Computed values

* CrMn3As4 (P2/m): r2SCAN elastic modulus c44 35.8 GPa, elastic modulus c55 60.8 GPa, elastic modulus c66 61.4 GPa, elastic modulus c15 0.5 GPa, elastic modulus c25 3.0 GPa, elastic modulus c35 -3.4 GPa
* La2AsN (P2/c): r²SCAN+rVV10 elastic modulus c46 1.6 GPa
* BaTa(BF4)F6 (P2/c): r2SCAN electron DOS effective mass 30 m0, N_c at 300 K 4.1e+21 cm⁻³, gap to the next-higher conduction band 0.00 eV, valence-band density-of-states effective mass 36 m0, hole effective density of states (Nv) at 300 K 5.4e+21 cm⁻³, E(VB) − E(VB−1) 0.00 eV
* Na5CuO2(OH)2 (Pnma): r²SCAN shifted to the HSE06 gap direct-transition absorption onset at α = 1 × 10⁴ cm⁻¹ 4.02 eV, theoretical E_onset − E_g 0.69 eV, direct-transition absorption onset at α = 10 × 10⁴ cm⁻¹ 4.53 eV, α_direct at λ = 589 nm 0.00 per μm, ideal solar conversion efficiency of a 0.5 micron thick PV cell without phonon-assisted absorption 0.4 %
* Zr2CrSi2 (C2/m): r2SCAN maximum spin moment within an atomic sphere 2.55 μB
* Rh8SnGe2 (Immm): r2SCAN Rh 4d PDOS at E_F (states/eV/Rh atom) 1.03, Sn 5s PDOS at E_F (states/eV/Sn atom) 0.047, Sn 5p PDOS at E_F (states/eV/Sn atom) 0.13, Ge 4s PDOS at E_F (states/eV/Ge atom) 0.032, Ge 4p PDOS at E_F (states/eV/Ge atom) 0.23
* Ta3Nb3B4 (Amm2): r2SCAN shear modulus 188 GPa, E-modulus 455 GPa, Poisson's ratio σ 0.21, density 11.4 g cm⁻³, bulk modulus of elasticity 259 GPa, A^U 0.05
* Mg3Pd2Zn4 (C2/m): r2SCAN width of the photon-energy range with hyperbolic dispersion 0.00 eV, average interband ε₂ between 800 and 2500 nm 40
* BaSr2Zn4 (Immm): r2SCAN worst-axis resistivity scaling figure of merit ρ_0 × λ 23.3 ×10⁻¹⁶ Ω m²
* PaCoGeH (P-6m2): r2SCAN L* (CIELAB colour) 78, CIELAB a* 2, b* (CIELAB color) 4, CIELAB chroma 4
* Y7Ni2Te2 (Imm2): r2SCAN total spin magnetic moment with spin-orbit coupling 0.87 μB per formula unit
* Pd4Se (Fdd2): r2SCAN 4d orbital population per Pd atom (occupied states) 9.3, centre of gravity of the occupied Pd 4d states with respect to the Fermi energy -2.53 eV, 4p orbital population per Se atom (occupied states) 4.1, centre of gravity of the occupied Se 4p states with respect to the Fermi energy -5.77 eV